Computed values

* bare (0001)-oriented cobalt surface, surface Co atom (bonded to 9 Co, and to Cl of the adsorbate; 0.1 Å above the adsorbate-free surface's top heavy atom; one of 3 alike) beside adsorbed atomic Cl, adsorbed at a surface density of 1.19 × 10¹⁴ per cm²: RPBE ΔSCF on r2SCAN+rVV10 geometries (remark: its calibration, in a metal, may not carry over; about the mean of a spin-split line) EB(Co 2p3/2) (EF = 0, calibrated to one experimental line) 778.09 eV
* hydrogen-passivated Ge(100)-2×1 surface with one hydrogen atom on each dimer atom, etch step F2(g) → 2 F (together on a further Ge), with the surface's Ge-Ge parted (the first reaction of F2 near the Ge-Ge dimer bond of (*Ge)2(*GeH)GeF), 1.28 nm² slab model: r2SCAN+rVV10 (remark: not checked against measurements) product energy relative to the separated reactants -4.22 eV
* reaction RuCp2* → Ru(Cp)* + (Cp)* on Ru(10-15) precovered with 1.8 (Cp) per nm², lateral cell area: 1.69 nm²: r2SCAN+rVV10//rev-vdW-DF2 (remark: the same calculation in rev-vdW-DF2 missed its lab check on clean surfaces' barriers; an adsorbate's ring lies on the surface, and has nearly left its metal) reaction barrier measured from the adsorbed reactant 0.17 eV
* monoclinic hafnium oxide (P2₁/c), bromine incorporated on the oxygen sublattice, charge 0, spin 1/2, on the O site with 3 Hf at a mean 2.08 Å, about C1 symmetry, nucleus: Hf with 7 O at 2.04 to 2.23 Å, 3.24 Å from the atom with the most spin: DD-PBE0 on HSE06 geometries net spin within the atom's Voronoi cell 0.034 electrons
* niobium trialuminide (I4/mmm), N at a vacancy trap on the Al sublattice, energetically preferred Al site, 3 Al and 2 Nb around N, vacancy creation energy counted, N supplied by N₂ gas, removed Al transferred to its elemental reservoir: PBEsol on rescaled r2SCAN geometries (remark: not checked against measurements) dissolution energy neglecting zero-point vibrations 1.48 eV, impurity solution energy after r2SCAN zero-point correction 1.50 eV
* Si/W(211) (single adatom): r2SCAN+rVV10 (remark: not checked against measurements; the program warned about an electronic state; the slab's magnetism may be an artefact) energy of adsorption from the free atom (negative for stable adsorption) -6.511 eV
* hydroxylated α-cristobalite SiO₂(101) (single silanols, 4.9 OH/nm²), band of the bend of OH bonded to Hf and Si (mixed with the Si-O stretch of OH bonded to Si; bend of OH bonded to Si; the higher in wavenumber of 2 such; 2 modes per cell) at the reacting site before the step Hf-O-H* + TiCl4 → Hf-O-TiCl3* + HCl (earlier: HfCl4 binds at O-H and loses Cl as HCl, then H2O replaces the grafted group's Cl with OH, releasing HCl (three times)), A_cell = 1.6 nm²: r2SCAN+rVV10 (remark: such values missed their lab check in r2SCAN+rVV10) harmonic wave number of the lowest-energy mode in the band 997 cm-1, harmonic wave number of the uppermost mode in the band 1016 cm-1, harmonic vibrational frequency for an electric field normal to the surface 998 cm-1, harmonic wavenumber ν̃ probed by an in-plane electric field 1004 cm-1
* ordered Ga₀.₁₂₅Al₀.₈₇₅N (Cm), palladium incorporated on the aluminum sublattice, chemically ordered alloy, 2a site, 4 N neighbors, mean bond length 1.90 Å: r2SCAN with HSE06 band edges (remark: less sure for a partly filled d or f shell; an unsure finite-size correction; the host's gap may be too narrow) ε(2-/3-) − Ev 4.39 eV, Ec − ε(2-/3-) 0.84 eV
* perovskite SrHfO₃ supercell of 8 formula units with 2 Sr replaced by Nd and another 1 Sr removed, min-energy config. found, stress = 0, SG Pm, axes apc ≤ bpc ≤ cpc: r2SCAN+rVV10 (remark: not checked against measurements; includes local shifts around the defects) mean polar displacement Δ_Hf along a 0.023 Å, average b-axis polar displacement of hafnium atoms 0.000 Å, avg. Hf polar shift ∥ c 0.026 Å, ionic polarization P_ion (nominal charges) 8.6 μC/cm2
* adsorbate-free AlN(101̄0), ordered monolayer of the carboxylic acid C7HF5O2 (R-COOH → RCOO* + H*, R = pentafluorophenyl, H* on a surface anion), Γ = 3.24 molecules nm⁻², 2/cell: optB88-vdW on rev-vdW-DF2 geometries (remark: not checked against measurements) energy change per molecule on reaction of the gas with the uncoated surface (negative if energy is released) -5.26 eV
* HfO₂/SiO₂ on Si(001), model 2, Si atom (bonded to 1 F at 1.60 Å, 1 O at 1.63 Å and 2 Si at 2.33 Å; bonded to the added F; 0.6 Å into the Si from the Si/SiO2 interface at the channel's upper face) at a Si dangling bond (backed by two Si and one O) with added F (charge 0; 0.1 Å into the amorphous SiO2 from the Si/SiO2 interface at the channel's upper face) in a stack: hybrid DFT (HSE06) (remark: one small model of the interface) net charge on Si from ground-state IAO population analysis 1.14 e
* fcc Ir Σ9 (221)[11̄0] symmetric tilt GB, uniaxial tension normal to the boundary at 0 K, in-plane lattice fixed, 76-site bicrystal, narrowest width 5.4 Å, boundary spacing 13 Å, 450 eV plane-wave cutoff, strain relative to the clean bicrystal's length: DFT (r2SCAN) distance between the Ir–Ir neighbours stretched most by the load at 0% strain 2.74 Å, r_void (largest void, to the closest nucleus) at 0% applied strain 2.1 Å
* h-boron nitride (P6₃/mmc), pair made of magnesium incorporated on the boron sublattice and oxygen incorporated on the nitrogen sublattice, at the measured lattice, charge +1, spin 1/2, about Cs symmetry, nucleus: N with 3 B at 1.44 to 1.45 Å, 2.43 Å from the atom with the most spin, mean of 2 alike, the higher in isotropic coupling's size of 2 such: PBEsol on HSE06 geometries ¹⁴N isotropic hyperfine coupling constant 4.55 MHz, ¹⁴N anisotropic hyperfine constant b (A∥ = a + 2b) 1.81 MHz, ¹⁴N nuclear quadrupole coupling constant 0.16 MHz, net spin within the atom's Voronoi cell 0.029 electrons
* reaction Hf(NH2)CpCl3* → Hf(NH2)CpCl2* + Cl* on Hf/N-terminated HfN(100): RPBE//rev-vdW-DF2 reaction barrier measured from the adsorbed reactant 0.58 eV
* gas-phase dissociation Fe(C2Me2)(CO)4 → Fe(CO)4 + MeC≡CMe, C2Me2: 2-butyne: B2GP-PLYP-D3(BJ)//ωB97X-D3(BJ) (remark: not checked against measurements; the double hybrid and the other functionals disagree; a ground state's spin is unsure; spin-contaminated) bond strength (BDE, 0 K) 2.46 eV
* H transfer from adsorbed SiHOCH(CH₃)₂ to the Si/Ti-terminated C54-TiSi₂(131) surface (unit cell with a < b < c) to give SiOCH(CH₃)₂* and H*: harmonic transition-state theory on optB88-vdW//rev-vdW-DF2 (remark: the same calculation in rev-vdW-DF2 missed its lab check on barriers) log10 of the rate constant of the forward reaction in s⁻¹ at 200 °C 7.7, log10 of the rate constant of the forward reaction in s⁻¹ at 300 °C 8.7, log10 of the rate constant of the forward reaction in s⁻¹ at 400 °C 9.3, base-10 logarithm of the per-site reverse rate constant in s⁻¹ at 300 °C and unit coverages 8.6